Calculated properties

HSE06 on r2SCAN geometries predicts that an O atom (bonded to 4 In; 3.40 Å from the defect) at an O vacancy holding one H (charge +1; as H on metal; the missing O was bonded to 3 In and 1 Zn; nearest metals In at 2.0 Å, Zn at 2.5 Å, In at 2.6 Å, In at 2.8 Å and In at 3.0 Å) in amorphous indium-zinc oxide (5:1 In:Zn) (remark: such values missed their lab check; a learned potential made the glass) has a quadrupole coupling C_Q of ¹⁷O of 3.58 MHz.

LAK on r2SCAN geometries predicts that an O atom (of a hydroxyl; neighbours Ga at 1.91 Å (which has 5 O), Zn at 2.02 Å (4 O); H at 0.989 Å; 0.99 Å from the defect) at interstitial H (charge -1; as a hydroxyl; nearest metals Zn at 2.3 Å, Ga at 2.4 Å, Zn at 2.7 Å, In at 2.8 Å and Ga at 2.8 Å) in amorphous In-Ga-Zn oxide (In:Ga:Zn = 3:1:2) (remark: such values missed their lab check; a learned potential made the glass; it may ionize in a larger cell; metals trap two of the electrons, and in HSE06 such forms are almost never as stable as charge +1; includes a lasting rearrangement of the glass) has a quadrupole coupling C_Q of ¹⁷O of -5.21 MHz and a field-gradient asymmetry η of 0.30.

r²SCAN gives an O atom (bonded to 1 Ga and 3 Zn at 1.88 to 2.11 Å) in In-Ga-Zn oxide (amorphous, 2:1:1 metal atomic ratio) (defect-free, quenched sample 7) (remark: such values missed their lab check; a learned potential made the glass) a quadrupole coupling C_Q of ¹⁷O of 2.80 MHz and a field-gradient asymmetry η of 0.37.

r²SCAN gives an O atom (bonded to 3 In; 2.66 Å from the defect) at an O vacancy (charge 0; the missing O was bonded to 2 In and 2 Zn; nearest metals Zn at 1.6 Å, In at 2.0 Å, Zn at 2.1 Å, In at 2.3 Å and Zn at 3.4 Å) in amorphous indium-zinc oxide (1:1 In:Zn) (remark: such values missed their lab check; a learned potential made the glass; it may ionize in a larger cell) a quadrupole coupling C_Q of ¹⁷O of 6.80 MHz and a field-gradient asymmetry η of 0.15.

LAK on r2SCAN geometries gives an O atom (bonded to 3 In and 1 Zn; 3.32 Å from the defect) at interstitial H (charge -1; as a hydroxyl; nearest metals Zn at 2.5 Å, Zn at 2.6 Å, In at 2.6 Å, In at 2.6 Å and In at 2.8 Å) in amorphous indium-zinc oxide (2:1 In:Zn) (remark: such values missed their lab check; a learned potential made the glass; it may ionize in a larger cell; metals trap two of the electrons, and in HSE06 such forms are almost never as stable as charge +1; includes a lasting rearrangement of the glass) a quadrupole coupling C_Q of ¹⁷O of 1.70 MHz.

r²SCAN predicts that an O atom (neighbours Ga at 1.78 Å (which has 4 O), Ga at 1.85 Å (4 O), In at 2.16 Å (6 O); 2.92 Å from the defect) at an O vacancy (charge +2; the missing O was bonded to 1 In and 2 Ga; nearest metals Ga at 2.6 Å, In at 2.7 Å, Ga at 2.8 Å, Zn at 3.3 Å and Ga at 3.3 Å) in amorphous In-Ga-Zn oxide (In:Ga:Zn = 2:1:2) (remark: such values missed their lab check; a learned potential made the glass) has a quadrupole coupling C_Q of ¹⁷O of -4.23 MHz and a field-gradient asymmetry η of 0.52.

HSE06 on r2SCAN geometries predicts that an O atom (bonded to 3 Ga; 2.99 Å from the defect) at interstitial H (charge +1; as a hydroxyl; nearest metals Ga at 2.5 Å, Ga at 2.5 Å, In at 2.6 Å, Ga at 2.7 Å and In at 3.1 Å) in amorphous In-Ga-Zn oxide (In:Ga:Zn = 2:2:1) (remark: such values missed their lab check; a learned potential made the glass) has a quadrupole coupling C_Q of ¹⁷O of 4.96 MHz.

r²SCAN predicts that an O atom (bonded to 3 In at 2.05 to 2.12 Å) in low-density a-InGaZnO4 (ρ = 5.24 g/cm³) (defect-free, quenched sample 5) (remark: such values missed their lab check; a learned potential made the glass) has a quadrupole coupling C_Q of ¹⁷O of 2.72 MHz and a field-gradient asymmetry η of 0.26.

r²SCAN predicts that an O atom (bonded to 2 In and 1 Ga at 1.86 to 2.10 Å) in In-Ga-Zn oxide (amorphous, 4:2:3 metal atomic ratio) (defect-free, quenched sample 6) (remark: such values missed their lab check; a learned potential made the glass) has a quadrupole coupling C_Q of ¹⁷O of 4.64 MHz and a field-gradient asymmetry η of 0.64.

HSE06 on r2SCAN geometries gives an O atom (bonded to 1 In and 2 Ga; 3.86 Å from the defect) at an O vacancy (charge +2; the missing O was bonded to 3 In and 1 Ga; nearest metals In at 2.2 Å, Ga at 2.3 Å, In at 2.3 Å, In at 2.8 Å and Ga at 3.1 Å) in amorphous indium-gallium oxide (3:1 In:Ga) (remark: such values missed their lab check; a learned potential made the glass) a quadrupole coupling C_Q of ¹⁷O of 5.81 MHz.

LAK on r2SCAN geometries gives an O atom (bonded to 1 Ga and 2 Zn; 3.93 Å from the defect) at an O vacancy holding two H (charge +2; as one H on metal and a hydroxyl; the missing O was bonded to 2 Ga and 2 Zn; nearest metals Ga at 1.8 Å, Zn at 2.2 Å, Ga at 2.3 Å, Zn at 2.5 Å and Ga at 3.2 Å) in amorphous Ga-Zn oxide (Ga:Zn = 5:1) (remark: such values missed their lab check; a learned potential made the glass) a quadrupole coupling C_Q of ¹⁷O of 5.45 MHz.

r2SCAN with semicore states gives an O atom (bonded to 4 Zn at 1.93 to 1.96 Å) in amorphous gallium-zinc oxide (1:5 Ga:Zn) (defect-free, quenched sample 2) (remark: such values missed their lab check; a learned potential made the glass) a quadrupole coupling C_Q of ¹⁷O of -1.32 MHz.

HSE06 on r2SCAN geometries predicts that an O atom (bonded to 2 In and 1 Zn; 3.16 Å from the defect) at an O vacancy (charge +2; the missing O was bonded to 1 In, 1 Ga and 2 Zn; nearest metals Zn at 2.0 Å, Ga at 2.1 Å, In at 2.3 Å, Zn at 2.8 Å and Zn at 3.0 Å) in In-Ga-Zn oxide (amorphous, 5:1:6 metal atomic ratio) (remark: such values missed their lab check; a learned potential made the glass) has a quadrupole coupling C_Q of ¹⁷O of 5.40 MHz.

r²SCAN gives an O atom (bonded to 3 Ga at 1.84 to 1.96 Å) (the lower in coupling of 2 such) in amorphous In-Ga oxide (In:Ga = 1:2) (defect-free, quenched sample 2) (remark: such values missed their lab check; a learned potential made the glass) a quadrupole coupling C_Q of ¹⁷O of 5.20 MHz and a field-gradient asymmetry η of 0.60.

LAK on r2SCAN geometries gives an O atom (bonded to 3 In and 1 Ga; 3.00 Å from the defect) at an O vacancy holding two H (charge +2; as one H on metal and a hydroxyl; the missing O was bonded to 1 In and 2 Ga; nearest metals In at 2.0 Å, Ga at 2.2 Å, Ga at 2.2 Å, Ga at 3.2 Å and In at 3.3 Å) in amorphous indium-gallium oxide (1:1 In:Ga) (remark: such values missed their lab check; a learned potential made the glass; the structure isn't a minimum in HSE06) a quadrupole coupling C_Q of ¹⁷O of 2.82 MHz.

LAK on r2SCAN geometries predicts that an O atom (bonded to 2 In and 2 Zn at 1.98 to 2.24 Å) in amorphous indium-zinc oxide (1:5 In:Zn) (defect-free, quenched sample 1) (remark: such values missed their lab check; a learned potential made the glass) has a quadrupole coupling C_Q of ¹⁷O of -3.10 MHz.